DFT results

With HSE, we obtain for the orthorhombic Ga2Pd2Ba3(100) surface (space group Immm) (6.5 Å thick layer) a calculated band gap of 0.00 eV.
Calculations on the rhombohedral Nb3C2(0001) surface (space group R-3c) (15.0 Å thick layer) with DFT-LDA yield a calculated band gap of 0.00 eV.